Calculated properties

Crystal & Symmetry & Method & m$_{e}$* [mₑ] \\
\hline
NaCdIrH6 & F-43m & r2SCAN & 0.57 \\
rhombohedral RbAsTe$_{2}$ & R3m & PBEsol+D3(BJ) & 0.12 \\